Relaxed structures from a DFT study of these cases:
- an O vacancy with added H near the interface of SiO2 on Si0.5Ge0.5(001) strained to Si
- an O vacancy near the interface of SiO2 on Si0.5Ge0.5(001) strained to Si

They can include metastable forms and reference structures, such as a clean host or a free molecule. Learned potentials proposed many of the starting structures, and made any amorphous part.

A periodic cell (Ge44H7O68Si89, charge -1), relaxed in r2SCAN:
208
Lattice="10.8886 0 0 0 10.8886 0 0.5626 0.159 30.5215" pbc="T T T"
O 2.864 8.157 0.125
O 8.378 2.667 0.246
Si 4.399 4.15 0.634
Si 1.692 7.085 0.586
Si 3.934 9.319 0.62
Si 1.316 1.241 0.702
Si 7.501 7.35 0.748
Si 9.137 9.104 0.737
Si 7.282 1.545 0.765
Si 9.447 3.781 0.837
Si 2.8 5.396 1.865
Ge 5.62 8.228 1.933
Ge 5.72 2.8 2.048
Si 8.312 5.497 1.984
Ge 0.137 8.232 1.956
Si 2.81 10.876 1.993
Si 8.28 10.82 2.112
Ge 0.106 2.632 2.171
Ge 4.208 6.763 3.301
Ge 4.217 1.383 3.351
Si 1.535 4.081 3.39
Ge 9.712 6.789 3.419
Si 1.491 9.552 3.422
Si 7.026 4.161 3.465
Si 6.879 9.549 3.476
Ge 9.623 1.262 3.554
Si 2.876 8.174 4.734
Si 2.889 2.759 4.78
Si 8.324 2.764 4.847
Ge 0.171 5.394 4.843
Ge 5.562 5.432 4.823
Si 8.306 8.187 4.786
Ge 0.15 10.806 4.924
Ge 5.531 10.893 4.862
Ge 1.552 1.38 6.222
Ge 6.964 1.393 6.234
Si 4.204 4.073 6.221
Ge 1.569 6.815 6.203
Ge 6.976 6.821 6.219
Si 4.155 9.506 6.212
Si 9.667 4.064 6.251
Si 9.614 9.479 6.26
Ge 5.588 2.765 7.649
Si 2.878 5.413 7.614
Si 8.303 5.403 7.615
Ge 0.149 8.166 7.634
Ge 5.576 8.209 7.627
Si 2.844 10.851 7.624
Si 8.29 10.863 7.624
Ge 0.16 2.739 7.66
Ge 4.192 1.346 9.017
Si 1.566 4.078 9.031
Ge 4.202 6.79 9.04
Ge 9.651 6.763 9.026
Si 1.51 9.527 9.04
Si 6.952 9.552 9.037
Ge 9.627 1.341 9.051
Si 6.99 4.085 9.054
Si 2.894 2.741 10.435
Ge 11.057 5.379 10.426
Si 2.856 8.192 10.428
Si 8.298 8.178 10.38
Si 8.307 2.74 10.471
Ge 5.601 5.408 10.457
Ge 11.016 10.843 10.466
Ge 5.566 10.88 10.455
Ge 1.561 1.353 11.833
Si 9.705 4.051 11.845
Ge 1.538 6.783 11.835
Ge 7 6.821 11.838
Si 4.182 9.526 11.836
Si 9.589 9.484 11.813
Ge 6.919 1.393 11.897
Si 4.232 4.057 11.863
Si 2.914 5.416 13.23
Si 8.363 5.408 13.187
Ge 10.95 8.12 13.204
Ge 5.58 8.211 13.223
Si 8.23 10.794 13.204
Ge 11.095 2.729 13.272
Si 2.867 10.854 13.259
Ge 5.553 2.78 13.393
Ge 9.616 1.262 14.522
Si 1.455 9.457 14.536
Si 1.629 4.099 14.66
Si 7.062 4.191 14.666
Ge 4.25 6.806 14.659
Ge 9.598 6.77 14.712
Si 6.895 9.526 14.698
Ge 4.088 1.363 14.79
Si 8.321 2.674 15.943
Si 2.786 8.166 15.947
Si 10.936 10.72 15.868
Ge 11.094 5.398 16.032
Ge 5.756 5.583 16.123
Si 8.221 8.177 16.092
Si 3.08 3.045 16.235
Ge 5.59 10.927 16.174
O 1.081 0.869 16.609
Si 5.191 3.523 17.053
Si 10.055 3.616 17.189
Si 3.982 9.583 17.345
Si 9.39 9.741 17.349
Si 7.271 1.229 17.428
Si 1.734 6.626 17.354
Si 0.805 2.044 17.691
O 2.275 2.75 17.68
H 2.8 5.705 17.834
Ge 6.902 7.068 17.784
O 8.37 10.924 17.834
H 3.064 10.506 18.075
H 9.653 4.054 18.538
O 5.206 3.854 18.705
O 1.057 7.303 18.685
O 9.92 9.01 18.732
O 7.035 1.918 18.914
Si 5.331 8.513 18.879
O 0.356 1.269 19.047
Si 6.489 3.316 19.526
O 9.598 6.448 19.511
Si 10.604 7.727 19.453
O 7.687 4.419 19.605
Si 8.034 6.009 19.703
O 5.92 9.818 19.726
O 4.725 7.516 20.052
Si 10.958 1.265 20.626
O 11.048 8.176 20.948
O 9.371 1.204 21.003
O 5.96 3.053 21.02
O 0.712 2.62 21.196
Si 5.664 10.391 21.221
O 4.671 0.773 21.343
O 7.752 6.381 21.284
O 0.739 10.805 21.252
O 3.317 2.983 21.542
Si 4.568 7.668 21.657
Si 4.759 2.326 21.802
O 7.075 10.874 21.817
O 1.627 4.977 21.901
Si 10.969 9.474 21.902
O 3.038 7.3 22.038
Si 8.616 0.286 22.111
Si 1.833 3.359 22.075
O 4.975 9.185 22.073
O 9.399 9.762 22.201
O 5.505 6.652 22.489
Si 7.013 6.124 22.703
Si 2.335 6.087 22.836
O 7.007 4.565 23.177
O 0.831 9.178 23.299
O 5.204 2.526 23.357
O 8.703 1.035 23.538
O 1.568 2.848 23.586
O 3.476 5.262 23.638
O 1.323 6.684 23.942
O 7.677 6.989 23.907
Si 6.216 3.522 24.145
H 2.041 3.251 24.32
Si 0.67 8.067 24.456
O 10.013 7.778 24.742
Si 8.096 1.237 25.008
O 7.216 2.596 25.017
O 5.362 4.414 25.197
Si 3.931 5.145 25.17
Si 8.587 7.24 25.215
O 7.206 10.818 25.424
O 2.772 4.213 25.829
O 4.028 6.603 25.846
O 1.358 8.589 25.807
O 9.345 1.443 26.018
O 8.751 5.834 26.023
O 7.974 8.382 26.199
O 5.452 8.848 26.209
H 2.8 10.607 26.324
Si 6.897 9.573 26.423
O 0.782 2.686 26.666
Si 4.554 7.69 26.924
Si 2.142 9.445 26.931
Si 10.174 2.243 27.143
Si 2.055 3.568 27.122
O 9.381 3.623 27.484
Si 8.99 5.202 27.494
O 3.27 8.443 27.567
O 3.141 2.623 27.852
O 5.298 4.179 27.924
O 6.93 10.191 27.926
O 5.425 6.862 28.022
O 1.642 4.784 28.091
O 1.095 9.971 28.051
O 5.408 1.474 28.25
O 10.202 6.045 28.198
O 7.617 5.367 28.328
O 10.357 1.2 28.377
Si 4.592 2.84 28.526
Si 6.034 5.471 28.598
Si 6.172 0.247 28.998
Si 0.598 5.541 29.059
Si 11.022 10.775 29.074
O 9.911 9.754 29.678
O 1.417 6.735 29.777
H 7.763 7.285 29.837
O 5.102 10.227 29.81
O 7.258 0.924 29.975
O 4.446 3.139 30.111
O 10.924 4.47 30.118
H 2.447 2.294 30.217
O 5.765 5.4 30.202
O 0.955 0.334 30.386

A periodic cell (Ge44H7O68Si89, charge -1), relaxed in r2SCAN:
208
Lattice="10.8886 0 0 0 10.8886 0 0.5626 0.159 30.5215" pbc="T T T"
O 2.878 8.152 0.128
O 8.392 2.66 0.247
Si 4.416 4.141 0.627
Si 1.706 7.077 0.586
Si 3.951 9.313 0.622
Si 1.333 1.238 0.709
Si 9.157 9.1 0.742
Si 7.296 1.535 0.762
Si 9.46 3.776 0.837
Si 7.518 7.344 0.758
Si 2.815 5.386 1.865
Ge 5.635 8.222 1.94
Ge 5.734 2.793 2.049
Si 8.328 5.489 1.996
Ge 0.154 8.223 1.963
Si 2.824 10.869 2.002
Si 8.293 10.814 2.115
Ge 0.117 2.627 2.176
Ge 4.22 6.756 3.307
Ge 4.23 1.381 3.361
Si 1.548 4.076 3.396
Ge 9.727 6.785 3.431
Si 1.504 9.545 3.433
Si 7.035 4.153 3.475
Si 6.893 9.546 3.484
Ge 9.633 1.257 3.561
Si 2.89 8.165 4.747
Si 2.901 2.759 4.793
Ge 5.571 5.427 4.836
Si 8.319 8.186 4.798
Si 8.334 2.756 4.86
Ge 0.188 5.389 4.855
Ge 0.159 10.802 4.934
Ge 5.546 10.891 4.874
Ge 1.562 1.377 6.231
Si 4.208 4.077 6.244
Ge 1.585 6.807 6.223
Ge 6.988 6.819 6.229
Si 4.17 9.501 6.222
Ge 6.976 1.387 6.255
Si 9.679 4.058 6.262
Si 9.624 9.477 6.281
Si 8.315 5.401 7.624
Ge 0.161 8.158 7.65
Ge 5.591 8.207 7.643
Si 2.853 10.844 7.631
Ge 0.173 2.737 7.676
Ge 5.596 2.765 7.666
Si 2.886 5.413 7.655
Si 8.301 10.859 7.656
Ge 4.193 1.346 9.023
Ge 9.662 6.753 9.043
Ge 9.647 1.343 9.079
Si 1.563 4.071 9.069
Si 6.999 4.091 9.066
Ge 4.22 6.803 9.074
Si 1.523 9.52 9.052
Si 6.96 9.542 9.069
Si 8.314 8.159 10.408
Si 2.896 2.722 10.461
Si 8.319 2.756 10.483
Ge 5.622 5.411 10.486
Ge 11.052 5.377 10.47
Si 2.867 8.207 10.464
Ge 11.037 10.831 10.485
Ge 5.558 10.884 10.467
Si 9.614 9.467 11.831
Ge 1.577 1.323 11.876
Ge 6.923 1.405 11.883
Si 4.232 4.058 11.869
Si 9.681 4.061 11.902
Ge 1.552 6.783 11.863
Ge 7.024 6.811 11.89
Si 4.168 9.572 11.884
Ge 10.988 8.128 13.244
Ge 5.585 8.235 13.212
Si 8.229 10.798 13.17
Ge 11.087 2.707 13.27
Si 2.928 5.406 13.254
Si 8.374 5.425 13.313
Ge 5.565 2.785 13.386
Si 2.854 10.854 13.383
Ge 9.628 1.213 14.507
Si 1.602 4.068 14.643
Ge 4.263 6.847 14.637
Si 7.039 4.144 14.735
Si 1.497 9.367 14.668
Si 6.915 9.545 14.669
Ge 9.688 6.785 14.806
Ge 4.151 1.417 14.851
Si 8.386 2.646 15.934
Si 10.946 10.699 15.909
Ge 0.309 5.376 16.116
Ge 5.822 5.694 16.109
Si 2.745 7.956 16.1
Si 8.291 8.276 16.084
Si 3.06 3.09 16.245
Ge 5.583 10.866 16.168
O 1.098 0.895 16.562
Si 10.083 3.601 17.212
Si 3.94 9.534 17.32
Si 7.245 1.216 17.376
Si 4.1 4.84 17.378
Si 9.391 9.824 17.426
Si 0.829 2.018 17.699
O 2.326 2.66 17.707
Si 1.897 6.238 17.718
Ge 6.956 7.197 17.735
O 8.349 0.12 17.933
H 3.037 10.491 18.024
O 1.076 7.479 18.547
O 6.647 2.133 18.596
H 9.632 3.987 18.564
O 4.891 4.19 18.703
H 1.687 5.238 18.838
O 9.862 9.048 18.798
Si 5.341 8.558 18.853
O 0.368 1.217 19.037
Si 6.22 3.52 19.325
O 7.505 4.528 19.384
O 9.628 6.442 19.422
Si 10.636 7.739 19.4
Si 8.04 6.064 19.606
O 5.947 9.845 19.712
O 4.769 7.523 20.017
Si 10.94 1.235 20.611
O 5.829 3.145 20.842
O 11.065 8.135 20.924
O 9.345 1.162 20.963
O 0.66 2.604 21.19
O 7.793 6.35 21.214
Si 5.655 10.408 21.202
O 0.719 10.781 21.248
O 4.675 0.799 21.274
O 3.256 2.959 21.527
Si 4.59 7.669 21.621
Si 4.731 2.358 21.711
O 7.056 10.883 21.834
O 1.598 4.966 21.919
Si 10.955 9.433 21.872
O 3.068 7.26 21.99
O 4.945 9.201 22.035
Si 8.613 0.245 22.09
Si 1.781 3.345 22.07
O 9.376 9.708 22.147
O 5.559 6.682 22.454
Si 7.062 6.124 22.642
Si 2.356 6.071 22.819
O 7.035 4.564 23.113
O 5.25 2.542 23.243
O 0.81 9.16 23.276
O 8.759 0.971 23.524
O 1.524 2.832 23.582
O 3.505 5.243 23.608
O 1.383 6.693 23.945
O 7.749 6.968 23.851
Si 6.247 3.514 24.071
H 2.004 3.239 24.31
Si 0.699 8.064 24.45
O 10.059 7.74 24.776
O 7.244 2.575 24.933
Si 8.124 1.218 24.977
O 5.388 4.375 25.147
Si 3.962 5.12 25.14
Si 8.611 7.218 25.194
O 7.221 10.814 25.416
O 2.799 4.203 25.816
O 4.076 6.576 25.821
O 1.399 8.628 25.778
O 9.359 1.444 26
O 8.742 5.815 26.015
O 7.979 8.368 26.159
O 5.462 8.84 26.199
Si 6.911 9.562 26.407
H 2.857 10.61 26.373
O 0.803 2.681 26.656
Si 4.578 7.668 26.906
Si 2.176 9.439 26.936
Si 10.194 2.233 27.127
Si 2.079 3.562 27.111
O 9.4 3.611 27.476
Si 9.006 5.19 27.485
O 3.285 8.403 27.553
O 3.163 2.616 27.844
O 5.326 4.164 27.912
O 6.947 10.174 27.915
O 5.454 6.847 28.007
O 1.664 4.774 28.086
O 1.121 9.947 28.058
O 5.427 1.458 28.243
O 10.225 6.034 28.178
O 7.643 5.353 28.336
O 10.38 1.181 28.355
Si 4.616 2.828 28.517
Si 6.057 5.458 28.591
Si 6.193 0.232 28.991
Si 0.615 5.532 29.051
Si 11.046 10.765 29.069
O 9.935 9.75 29.684
O 1.431 6.724 29.776
H 7.781 7.273 29.848
O 5.124 10.215 29.81
O 7.278 0.912 29.97
O 4.472 3.128 30.102
O 10.932 4.468 30.113
H 2.475 2.301 30.239
O 5.776 5.392 30.193
O 0.978 0.341 30.375

A periodic cell (Ge44H7O68Si89, net moment 1 μB), relaxed in r2SCAN:
208
Lattice="10.8886 0 0 0 10.8886 0 0.5626 0.159 30.5215" pbc="T T T"
O 2.866 8.154 0.134
O 8.381 2.664 0.253
Si 4.397 4.145 0.633
Si 1.693 7.082 0.588
Si 3.936 9.316 0.624
Si 1.316 1.237 0.706
Si 9.137 9.099 0.742
Si 7.284 1.541 0.765
Si 9.449 3.779 0.841
Si 7.501 7.345 0.754
Si 2.8 5.392 1.869
Ge 5.622 8.225 1.939
Ge 5.721 2.797 2.048
Si 8.313 5.492 1.99
Ge 0.139 8.229 1.96
Si 2.812 10.873 1.998
Si 8.281 10.817 2.115
Ge 0.11 2.631 2.176
Ge 4.209 6.76 3.304
Ge 4.219 1.382 3.353
Si 1.537 4.08 3.395
Ge 9.714 6.786 3.422
Si 1.492 9.549 3.425
Si 7.026 4.157 3.468
Si 6.881 9.548 3.481
Ge 9.624 1.26 3.556
Si 2.879 8.172 4.737
Si 2.892 2.758 4.784
Si 8.325 2.761 4.85
Ge 0.172 5.393 4.847
Ge 5.562 5.43 4.826
Si 8.309 8.186 4.789
Ge 0.15 10.804 4.926
Ge 5.532 10.893 4.865
Ge 1.553 1.378 6.222
Ge 6.965 1.391 6.239
Si 4.205 4.073 6.227
Ge 1.571 6.813 6.207
Ge 6.978 6.82 6.22
Si 4.157 9.506 6.214
Si 9.668 4.063 6.253
Si 9.616 9.478 6.264
Si 2.878 5.413 7.621
Si 8.305 5.403 7.617
Ge 0.152 8.165 7.637
Ge 5.58 8.21 7.628
Si 2.844 10.849 7.624
Si 8.293 10.861 7.629
Ge 0.163 2.739 7.661
Ge 5.591 2.766 7.655
Ge 4.189 1.347 9.015
Si 1.564 4.077 9.036
Ge 4.206 6.794 9.041
Ge 9.653 6.763 9.028
Si 1.512 9.526 9.042
Si 6.955 9.549 9.041
Ge 9.633 1.341 9.053
Si 6.992 4.088 9.057
Si 2.893 2.739 10.438
Ge 11.056 5.379 10.432
Si 2.861 8.194 10.431
Si 8.302 8.174 10.386
Ge 5.565 10.884 10.449
Si 8.312 2.743 10.47
Ge 5.605 5.414 10.46
Ge 11.021 10.842 10.469
Ge 1.563 1.352 11.842
Ge 1.54 6.785 11.836
Ge 7.005 6.819 11.849
Si 4.185 9.536 11.835
Si 9.594 9.484 11.815
Ge 6.917 1.398 11.887
Si 4.232 4.06 11.858
Si 9.702 4.052 11.853
Si 2.915 5.41 13.23
Si 8.371 5.41 13.21
Ge 10.957 8.121 13.207
Ge 5.589 8.227 13.219
Si 8.223 10.799 13.19
Ge 11.086 2.721 13.274
Si 2.868 10.851 13.27
Ge 5.557 2.79 13.387
Ge 9.607 1.251 14.519
Si 1.463 9.45 14.545
Ge 4.243 6.828 14.636
Si 1.608 4.103 14.652
Si 7.066 4.175 14.683
Ge 9.615 6.773 14.723
Si 6.908 9.536 14.695
Ge 4.128 1.348 14.787
Si 10.949 10.725 15.868
Si 8.354 2.675 15.962
Si 2.79 8.164 15.964
Ge 11.102 5.4 16.057
Ge 5.859 5.725 16.081
Si 8.257 8.207 16.09
Si 3.013 2.962 16.197
Ge 5.603 10.907 16.189
O 1.081 0.901 16.589
Si 4.947 3.859 17.023
Si 10.071 3.623 17.229
Si 7.319 1.179 17.436
Si 1.75 6.618 17.375
Si 3.98 9.587 17.36
Si 9.441 9.736 17.364
Si 0.804 2.032 17.72
O 2.288 2.718 17.691
H 2.824 5.692 17.831
Ge 6.948 7.141 17.81
O 8.415 10.919 17.871
H 3.057 10.522 18.066
H 9.656 4.047 18.576
O 5.151 3.883 18.653
O 1.084 7.273 18.718
O 9.955 8.984 18.733
O 6.948 1.947 18.836
Si 5.332 8.535 18.899
O 0.354 1.232 19.053
Si 6.438 3.341 19.481
O 7.636 4.439 19.532
O 9.609 6.429 19.513
Si 10.625 7.704 19.477
Si 8.04 6.013 19.707
O 5.928 9.836 19.734
O 4.739 7.518 20.053
Si 10.95 1.252 20.639
O 9.359 1.192 20.999
O 5.902 3.081 20.962
O 11.052 8.162 20.968
O 0.698 2.621 21.181
Si 5.658 10.4 21.235
O 4.663 0.781 21.324
O 7.755 6.353 21.283
O 0.73 10.796 21.267
O 3.291 2.978 21.539
Si 4.568 7.666 21.664
Si 4.737 2.332 21.789
O 7.066 10.889 21.831
O 1.613 4.979 21.904
Si 10.961 9.464 21.922
O 3.04 7.29 22.028
Si 8.612 0.278 22.123
Si 1.809 3.361 22.079
O 4.965 9.189 22.07
O 9.385 9.747 22.188
O 5.515 6.654 22.485
Si 7.016 6.113 22.711
Si 2.334 6.083 22.841
O 7.003 4.551 23.165
O 5.214 2.522 23.329
O 0.819 9.178 23.318
O 8.722 1.02 23.547
O 1.538 2.842 23.582
O 3.477 5.254 23.632
O 1.334 6.688 23.948
O 7.685 6.975 23.908
Si 6.217 3.509 24.141
H 1.994 3.246 24.327
Si 0.668 8.061 24.475
O 10.013 7.758 24.748
Si 8.101 1.224 25.016
O 7.215 2.58 25.005
O 5.356 4.394 25.189
Si 3.927 5.133 25.169
Si 8.587 7.226 25.226
O 7.209 10.806 25.422
O 2.763 4.206 25.823
O 4.035 6.592 25.841
O 1.351 8.585 25.825
O 9.343 1.436 26.029
O 8.743 5.819 26.031
O 7.972 8.371 26.201
O 5.452 8.839 26.207
H 2.805 10.596 26.333
Si 6.896 9.563 26.426
O 0.781 2.68 26.669
Si 4.557 7.679 26.923
Si 2.146 9.438 26.945
Si 2.055 3.562 27.124
Si 10.175 2.236 27.153
O 9.381 3.614 27.495
Si 8.99 5.193 27.504
O 3.273 8.428 27.57
O 3.145 2.619 27.849
O 5.302 4.172 27.926
O 6.93 10.185 27.927
O 5.431 6.853 28.02
O 1.646 4.778 28.094
O 1.107 9.965 28.071
O 10.205 6.038 28.2
O 5.41 1.468 28.254
O 7.622 5.36 28.343
O 10.363 1.193 28.386
Si 4.594 2.835 28.527
Si 6.037 5.465 28.602
Si 6.175 0.242 29
Si 0.601 5.537 29.061
Si 11.025 10.768 29.085
O 9.912 9.746 29.685
O 1.419 6.731 29.781
H 7.761 7.278 29.845
O 5.107 10.223 29.817
O 7.262 0.918 29.978
O 4.444 3.134 30.114
O 10.929 4.469 30.125
H 2.446 2.285 30.216
O 5.761 5.397 30.206
O 0.947 0.328 30.405

A periodic cell (Ge44H7O68Si89, net moment 1 μB), relaxed in r2SCAN:
208
Lattice="10.8886 0 0 0 10.8886 0 0.5626 0.159 30.5215" pbc="T T T"
O 2.861 8.158 0.135
O 8.376 2.666 0.251
Si 4.391 4.145 0.63
Si 1.689 7.083 0.587
Si 3.932 9.32 0.624
Si 1.31 1.241 0.704
Si 9.132 9.099 0.742
Si 7.28 1.541 0.761
Si 9.442 3.782 0.839
Si 7.492 7.349 0.753
Si 2.796 5.395 1.868
Ge 5.616 8.23 1.94
Ge 5.716 2.797 2.044
Si 8.305 5.496 1.989
Ge 0.133 8.23 1.959
Si 2.807 10.88 1.996
Si 8.277 10.819 2.114
Ge 0.104 2.636 2.174
Ge 4.201 6.765 3.304
Ge 4.213 1.388 3.354
Si 1.53 4.085 3.394
Ge 9.705 6.79 3.421
Si 1.486 9.555 3.422
Si 7.016 4.16 3.466
Si 6.875 9.553 3.481
Ge 9.618 1.264 3.555
Si 2.872 8.18 4.736
Si 2.886 2.767 4.785
Si 8.318 2.766 4.848
Ge 0.164 5.398 4.846
Ge 5.554 5.435 4.827
Si 8.303 8.191 4.789
Ge 0.145 10.81 4.925
Ge 5.527 10.899 4.865
Ge 1.548 1.385 6.221
Ge 6.959 1.398 6.239
Si 4.193 4.086 6.232
Ge 1.56 6.824 6.203
Ge 6.972 6.825 6.219
Si 4.151 9.513 6.214
Si 9.66 4.068 6.253
Si 9.611 9.484 6.265
Si 2.862 5.43 7.624
Si 8.298 5.409 7.617
Ge 0.147 8.173 7.639
Ge 5.575 8.217 7.627
Si 2.838 10.857 7.625
Si 8.288 10.867 7.63
Ge 0.157 2.745 7.66
Ge 5.583 2.774 7.653
Ge 4.183 1.357 9.015
Si 1.549 4.091 9.039
Ge 4.19 6.815 9.043
Ge 9.648 6.768 9.028
Si 1.508 9.535 9.046
Si 6.953 9.553 9.042
Ge 9.63 1.346 9.054
Si 6.982 4.097 9.057
Si 2.887 2.758 10.431
Ge 11.038 5.385 10.447
Si 2.857 8.219 10.448
Si 8.3 8.177 10.389
Ge 5.563 10.892 10.444
Si 8.305 2.748 10.463
Ge 5.583 5.423 10.45
Ge 11.019 10.85 10.474
Ge 1.556 1.383 11.836
Ge 1.538 6.792 11.838
Ge 6.975 6.826 11.836
Si 9.595 9.486 11.819
Ge 6.919 1.401 11.881
Si 4.222 4.073 11.862
Si 9.668 4.057 11.864
Si 4.18 9.579 11.855
Si 2.913 5.424 13.241
Si 8.305 5.403 13.211
Ge 10.962 8.126 13.213
Ge 5.588 8.252 13.217
Si 8.223 10.805 13.189
Ge 11.069 2.732 13.276
Si 2.876 10.924 13.288
Ge 5.559 2.794 13.374
Ge 9.626 1.226 14.524
Si 1.498 9.474 14.515
Ge 4.286 6.82 14.634
Si 1.605 4.097 14.65
Si 7.043 4.137 14.719
Ge 9.579 6.754 14.68
Si 6.923 9.539 14.701
Ge 4.164 1.41 14.837
Si 2.846 8.199 15.929
Si 10.976 10.69 15.879
Si 8.378 2.644 15.966
Ge 11.047 5.368 16.021
Ge 5.86 5.693 16.111
Si 8.295 8.211 16.084
Si 3.022 3.032 16.231
Ge 5.614 10.897 16.201
O 1.096 0.887 16.583
Si 1.158 7.174 17.098
Si 10.074 3.604 17.252
Si 7.357 1.135 17.445
Si 4.338 4.543 17.375
Si 3.982 9.596 17.384
Si 9.492 9.696 17.386
Si 0.811 2.004 17.722
O 2.294 2.679 17.715
Ge 6.973 7.158 17.784
O 8.452 10.885 17.876
H 3.37 5.503 17.984
H 3.052 10.527 18.082
O 5.145 3.8 18.584
H 9.664 4.03 18.599
O 1.084 7.241 18.742
O 6.969 1.93 18.819
O 9.949 8.973 18.8
Si 5.354 8.528 18.896
O 11.233 1.198 19.047
Si 6.426 3.329 19.423
O 7.607 4.447 19.472
O 9.608 6.408 19.546
Si 10.621 7.683 19.533
Si 8.027 6.011 19.69
O 5.947 9.83 19.73
O 4.774 7.502 20.051
Si 10.953 1.231 20.636
O 5.906 3.083 20.918
O 9.364 1.177 21.001
O 11.065 8.131 21.019
O 0.708 2.602 21.163
Si 5.662 10.398 21.227
O 4.672 0.783 21.297
O 7.725 6.335 21.265
O 0.734 10.777 21.269
O 3.299 2.985 21.504
Si 4.571 7.663 21.658
Si 4.746 2.337 21.753
O 7.067 10.877 21.837
O 1.609 4.968 21.896
Si 10.967 9.456 21.946
O 3.041 7.279 22.006
Si 8.614 0.267 22.127
Si 1.818 3.35 22.058
O 4.952 9.192 22.056
O 9.389 9.736 22.2
O 5.511 6.665 22.504
Si 7.01 6.109 22.707
Si 2.332 6.078 22.826
O 6.997 4.549 23.162
O 5.217 2.522 23.295
O 0.823 9.19 23.346
O 8.725 1.014 23.548
O 1.561 2.82 23.56
O 3.474 5.252 23.623
O 1.334 6.688 23.933
O 7.7 6.968 23.894
Si 6.209 3.502 24.128
H 2.004 3.235 24.308
Si 0.673 8.054 24.485
O 10.019 7.748 24.756
Si 8.095 1.22 25.013
O 7.204 2.571 24.994
O 5.342 4.377 25.179
Si 3.92 5.128 25.161
Si 8.588 7.218 25.222
O 7.205 10.799 25.417
O 2.751 4.205 25.814
O 4.032 6.583 25.841
O 1.356 8.559 25.841
O 9.332 1.436 26.031
O 8.736 5.812 26.029
O 7.969 8.365 26.194
O 5.449 8.831 26.199
H 2.8 10.584 26.331
Si 6.893 9.557 26.42
O 0.776 2.676 26.664
Si 4.558 7.672 26.92
Si 2.148 9.427 26.952
Si 2.05 3.56 27.119
Si 10.172 2.232 27.152
O 9.381 3.611 27.498
Si 8.989 5.19 27.503
O 3.28 8.422 27.577
O 3.144 2.618 27.84
O 5.305 4.168 27.924
O 6.924 10.18 27.922
O 5.436 6.849 28.016
O 1.643 4.773 28.093
O 1.111 9.959 28.077
O 10.205 6.038 28.193
O 5.407 1.466 28.253
O 7.623 5.356 28.347
O 10.364 1.187 28.383
Si 4.591 2.834 28.523
Si 6.038 5.46 28.601
Si 6.173 0.239 28.997
Si 0.599 5.536 29.058
Si 11.024 10.764 29.085
O 9.909 9.743 29.684
O 1.419 6.73 29.777
H 7.75 7.284 29.844
O 5.105 10.222 29.816
O 7.261 0.916 29.974
O 4.435 3.136 30.109
O 10.921 4.473 30.124
H 2.432 2.288 30.209
O 5.757 5.395 30.204
O 0.941 0.327 30.408
